An O atom (bonded to 1 Ga and 2 Zn at 1.81 to 2.00 Å) in amorphous oxide of Ga and Zn in the atomic ratio 1:1 (defect-free, quenched sample 6) was studied in HSE06 on r2SCAN geometries (remark: such values missed their lab check; a learned potential made the glass), where its ¹⁷O quadrupolar coupling constant C_Q equals -2.80 MHz.
The band of the bend of IrH bonded to 9 Ir and Si (the higher in wavenumber of 2 such; one mode per cell) at the reacting site after the step SiH3* → SiH2* + H* (earlier: SiH4 dissociates at its bond to H) on uncovered (111) face of iridium (1.0 nm² cell) was studied in r2SCAN+rVV10 (remark: such values missed their lab check in r2SCAN+rVV10; one H had left the Si atom beforehand, which the equation doesn't show; the product may have lower forms), where its harmonic wavenumber equals 418 cm^-1 and its harmonic vibrational frequency upon H-to-D isotopic substitution equals 313 cm^-1.
A C atom (in C8H23N2Si; bonded to 3 H and C; one of 4 alike) of reacted SiH2(NEt2)2 (turned into C8H23N2Si (with H from the slab, on Ga and O)) on a-InGaZnO4 with OH coverage of 6.9 nm⁻² (coverage 0.43 per nm²) was studied in r2SCAN ΔSCF on r2SCAN+rVV10 geometries (remark: its lab check passed, but had no case like this; one small patch, and a learned potential made the glass; the surface is metastable, as it has a lower form; other products may be lower), where its C 1s binding energy (referenced to the vacuum level of the adsorbate-free surface, calibrated to one measured line) equals 289.85 eV.
Within r2SCAN on HSE06 geometries, a Hf-for-La substitution complexed with a Hf-for-La substitution in A-La2O3 (charge -1, spin 1/2, about C1 symmetry, nucleus: La with 7 O at 2.35 to 3.13 Å, 3.65 Å from the atom with the most spin) (remark: this charge is never the stable one; the cell is far too small for this state) is found to have a ∫(ρ↑ − ρ↓) dV over the atom's Voronoi cell of 0.133 electrons.
F-covered AlN(0001) having three F atoms for each four uppermost Al (1.00 nm² cell) was studied in r2SCAN+rVV10 (remark: the polar slab has an unscreened field), where its Ev of the slab's upper half relative to E_vac equals -8.36 eV and its lowest unoccupied state in the upper half of the slab, referenced to the vacuum level equals -3.70 eV.
Within DD-PBE0 on HSE06 geometries, Cr on Zr's site in monoclinic ZrO2 in P21/c (charge +1, spin 1/2, about C1 symmetry, nucleus: O with 1 Cr at 1.62 Å and 2 Zr at 2.43 to 2.58 Å, 1.62 Å from the atom with the most spin) is found to have an isotropic hyperfine interaction with the oxygen-17 nucleus of 11.3 MHz, a uniaxial hyperfine constant b of the oxygen-17 nucleus (A∥ = a + 2b) of -7.11 MHz, a ¹⁷O quadrupolar coupling constant CQ of 0.98 MHz and a ∫(ρ↑ − ρ↓) dV over the atom's Voronoi cell of -0.147 electrons.
gaseous InMePh (name: methyl(phenyl)indium) was studied in G0W0@ωB97X-D3(BJ)//ωB97X-D3(BJ) (remark: not checked against measurements), where its binding energy of the occupied level numbered 13 from the HOMO, degenerate sets counted once equals 14.7 eV, its binding energy of the occupied level numbered 14 from the HOMO, degenerate sets counted once equals 15.3 eV, its binding energy of the occupied level numbered 15 from the HOMO, degenerate sets counted once equals 17.0 eV, its binding energy of the occupied level numbered 16 from the HOMO, degenerate sets counted once equals 19.1 eV, its binding energy of the occupied level numbered 17 from the HOMO, degenerate sets counted once equals 19.4 eV and its binding energy of the occupied level numbered 18 from the HOMO, degenerate sets counted once equals 21.5 eV.
Within r2SCAN+rVV10, the tetragonal (P42/nmc) phase of HfO2 doped with Gd on 12.5% of cation sites, with 3.12% of the O sites vacant for charge compensation (clamped to the polar phase's (111) plane at 0% biaxial strain, in its own lowest orientation, one quasi-random Hf28Gd4O62 cell) (remark: the tetragonal cell is distorted, and is tetragonal only on average) is found to have a calculated density of 10.194 g/cm3 and an effective frequency of the polar lattice vibrations of 220 cm^-1.